Simulation summary

Within RPBE, the (001) surface plane of Ta2Mo16H3Te24 [P-1] is found to have an adsorption energy of O by RPBE of -0.58 eV, an adsorption energy of C by RPBE of 3.48 eV and an adsorption energy of C less that of O by RPBE of 4.05 eV.
Within RPBE, the (0001) surface of Ge2Se3 [R-3m] (slab: large) is found to have an adsorption energy of O by RPBE of 2.34 eV, an adsorption energy of OOH by RPBE of 4.06 eV and an adsorption energy of O less that of OOH by RPBE of -1.72 eV.
Within RPBE, the (001) surface plane of MgCo8CdB8 [P21/m] is found to have an adsorption energy of O by RPBE of -0.39 eV, an adsorption energy of C by RPBE of 3.10 eV and an adsorption energy of C less that of O by RPBE of 3.49 eV.
The (001) surface plane of GaSn2Sb [I-42d] was studied in RPBE (remark: relaxed again to a volume 10% larger than its try's), where its adsorption energy of O by RPBE equals 0.15 eV, its adsorption energy of CO by RPBE equals -0.20 eV and its adsorption energy of O less that of CO by RPBE equals 0.35 eV.
Within RPBE, the (001) surface of MgV10Cu7 [C2/m] is found to have an adsorption energy of O by RPBE of 0.24 eV, an adsorption energy of CO by RPBE of -0.79 eV and an adsorption energy of O less that of CO by RPBE of 1.04 eV.
Within RPBE, the (221) surface plane of YB4 [P4/mbm] is found to have an adsorption energy of O by RPBE of -2.37 eV.
The (100) surface of ZnCr2O4 [Fd-3m] was studied in RPBE, where its adsorption energy of O by RPBE equals 0.52 eV, its adsorption energy of CO by RPBE equals -0.49 eV and its adsorption energy of O less that of CO by RPBE equals 1.01 eV.
Ca2Ag17 [R-3m] was studied in RPBE (remark: −0.94 eV and +0.13 eV on other faces), where its adsorption energy of O by RPBE equals 0.48 eV.
Within RPBE, the (011) surface plane of Pt8AlGe6As [Pm] (slab: large) is found to have an adsorption energy of O by RPBE of 0.43 eV, an adsorption energy of CO by RPBE of -0.60 eV and an adsorption energy of O less that of CO by RPBE of 1.03 eV.
The (11-2) surface plane of Ba2Pd3PtTl2In2 [Pm] was studied in RPBE, where its adsorption energy of O by RPBE equals 0.33 eV, its adsorption energy of CO by RPBE equals -1.06 eV and its adsorption energy of O less that of CO by RPBE equals 1.39 eV.
Within RPBE, the (001) surface plane of V3Ni10Al [C2/m] is found to have an adsorption energy of O by RPBE of -0.11 eV, an adsorption energy of CO by RPBE of -1.33 eV and an adsorption energy of O less that of CO by RPBE of 1.21 eV.
Within RPBE, the (11-21) surface plane of Pd6AlSnSi [P-6] is found to have an adsorption energy of O by RPBE of 0.36 eV, an adsorption energy of CO by RPBE of -1.16 eV and an adsorption energy of O less that of CO by RPBE of 1.52 eV.